| compound | space group | system | method | remark | result |
|---|---|---|---|---|---|
| Ag2MgHgAs2S6 | P1 | -0.75% uniaxial strain along [100] | r²SCAN | - | distance from S to its farthest first-shell neighbor 2.885 angstrom; average transverse strain 0.248 % |
| ordered InTe0.5S0.5 | No. 69 | +2% biaxial strain in the (100) plane | r²SCAN | - | distance from S to its farthest first-shell neighbor 2.504 angstrom; strain along the (100) plane normal -0.784 % |
| FePS3 | No. 12 | -2.4% biaxial strain in the (001) plane | rev-vdW-DF2 | not the ground state | distance from S to its farthest first-shell neighbor 2.049 angstrom; strain along the (001) plane normal 1.153 % |
| CdZn5S6 | No. 8 | +2.4% biaxial strain in the (100) plane | PBE | - | distance from S to its farthest first-shell neighbor 2.567 angstrom; strain along the (100) plane normal -1.917 % |
| In5S5Cl | No. 11 | +2.25% biaxial strain in the (001) plane | PBE | - | distance from S to its farthest first-shell neighbor 2.756 angstrom; strain along the (001) plane normal -2.603 % |
| Mo4SSe7 | Pm | +3% biaxial strain in the (001) plane | r²SCAN+D3(BJ) | - | distance from S to its farthest first-shell neighbor 2.438 angstrom; strain along the (001) plane normal -1.254 % |
| W2Mo2S7Se | Cm | -1% uniaxial strain along [001] | PBE+D3(BJ) | - | distance from S to its farthest first-shell neighbor 2.409 angstrom; average transverse strain 0.180 % |
| MnPS3 | No. 12 | +1.5% biaxial strain in the (001) plane | rev-vdW-DF2 | - | distance from S to its farthest first-shell neighbor 2.052 angstrom; strain along the (001) plane normal -0.598 % |
| ZrPtS4 | No. 10 | -2% biaxial strain in the (100) plane | PBE+D3(BJ) | - | distance from S to its farthest first-shell neighbor 2.538 angstrom; strain along the (100) plane normal 1.641 % |
| Sb4S3Te3 | C2/m | -2.4% uniaxial strain along [001] | PBE+D3(BJ) | - | distance from S to its farthest first-shell neighbor 3.084 angstrom; average transverse strain 0.748 % |
| LiZr2S4 | No. 12 | -2.4% biaxial strain in the (100) plane | r²SCAN | - | distance from S to its farthest first-shell neighbor 2.608 angstrom; strain along the (100) plane normal 1.141 % |
| alpha-GeS | - | +1% biaxial strain in the (100) plane | rev-vdW-DF2 | - | distance from S to its farthest first-shell neighbor 2.465 angstrom; strain along the (100) plane normal -0.502 % |
| Sn4S2SeTe | No. 6 | -0.5% biaxial strain in the (100) plane | rev-vdW-DF2 | - | distance from S to its farthest first-shell neighbor 2.705 angstrom; strain along the (100) plane normal 0.621 % |
| ordered GeS0.4Se0.6 | No. 71 | - | PBEsol | - | distance from S to its farthest first-shell neighbor 2.738 angstrom |
| BaCoSO | No. 63 | +2.25% uniaxial strain along [010] | PBEsol | - | distance from S to its farthest first-shell neighbor 2.264 angstrom; average transverse strain -0.749 % |
| CuTaS3 | Pnma | - | r²SCAN | - | distance from S to its farthest first-shell neighbor 2.749 angstrom |
| ordered VSe0.5S0.5 | No. 59 | -1.6% biaxial strain in the (010) plane | PBEsol | - | distance from S to its farthest first-shell neighbor 2.314 angstrom; strain along the (010) plane normal 1.137 % |
| WMo3S2Te6 | Imm2 | - | rev-vdW-DF2 | - | distance from S to its farthest first-shell neighbor 2.455 angstrom |
| Cd4SeSTe2 | No. 6 | +2.4% biaxial strain in the (001) plane | r²SCAN | - | distance from S to its farthest first-shell neighbor 2.663 angstrom; strain along the (001) plane normal -2.464 % |
| NbW3S2Se6 | No. 8 | +1.6% biaxial strain in the (001) plane | PBE+D3(BJ) | - | distance from S to its farthest first-shell neighbor 2.452 angstrom; strain along the (001) plane normal -0.626 % |
| ordered W0.5Mo0.5S2 | No. 51 | at 2 GPa | PBE+D3(BJ) | - | distance from S to its farthest first-shell neighbor 2.400 angstrom; (V − V_0)/V_0 -3.328 % |
| ordered In2S1.5Te1.5 | No. 8 | -2% biaxial strain in the (100) plane | PBE+D3(BJ) | - | distance from S to its farthest first-shell neighbor 2.682 angstrom; strain along the (100) plane normal 2.013 % |
| CdHgSTe | No. 25 | - | PBE | - | distance from S to its farthest first-shell neighbor 2.650 angstrom |
| Cs4Ge3S3 | Fmm2 | at 1 GPa | r²SCAN | - | distance from S to its farthest first-shell neighbor 2.498 angstrom; (V − V_0)/V_0 -5.306 % |